Computed values

When ordered LiTa0.5Nb0.5O3 in C2, #5 (-4.5% biaxial strain in the (001) plane) is calculated with HSE06@PBE, the theoretical energy gap is 5.29 eV.
When Bi3Se4 in R-3m (+1.6% uniaxial strain along [1-100], other dimensions held) is calculated with GFN1-xTB (tight binding), the E(ε) − E(0) is 0.668 meV per atom and the axial stress under uniaxial loading (tensile positive) is 0.749 GPa.
When an isolated sheet of vanadium tungsten selenide (VWSe4) is calculated with GGA-PBE (remark: doubtful), the degree of spin polarisation around EF is -16.00 % and the largest on-site spin moment is 0.288 μ_B.
When Nb4AsP3 in C2 (+2.4% biaxial strain in the (001) plane) is calculated with GGA-PBEsol, the volume per atom is 16.5 Å3/atom.
When HfWO5 in Pmn21 (+0.5% biaxial strain in the (010) plane) is calculated with GGA-PBEsol, the volume per atom is 14.2 Å3/atom.
When BaPbSr2Hf4O12 in I4/mmm (at 5 GPa) is calculated with PBE0@PBE, the theoretical direct gap Eg,dir is 5.984 eV.
When neodymium lanthanum aluminum silicide (NdLaAl2Si2) in Imm2, #44 is calculated with GGA-PBE, the DOS near EF (about ±0.2 eV) is 2.923 states/eV per atom, the degree of spin polarisation around EF is 88.55 % and the largest on-site spin moment is 3.110 μ_B.
We ran LDA on ordered Ga0.5Al0.5As in Cm, #8 and found that its harmonic average of the effective mass of holes over crystal directions is 0.140 mₑ.
When strontium lead oxide (SrPbO3) in Pm-3m, #221 is calculated with SevenNet-0 (machine-learned potential), the lowest Γ-point phonon frequency excluding acoustic modes (imaginary reported as negative) is -113.2 cm⁻¹.
When NbAsO5 in P4/nmm, #129 is calculated with GGA-PBEsol, the formation energy per atom is -1.99 eV per atom.
When nickel iron silicide (Ni3FeSi4) in R3, #146 is calculated with GGA-PBEsol, the formation energy per atom is -0.60 eV per atom.
When ordered MoSSe0.25Te0.75 in P3m1, #156 is calculated with MACE-MPA-0+D3(BJ) (machine-learned potential), the volume per atom is 20.2 Å3/atom.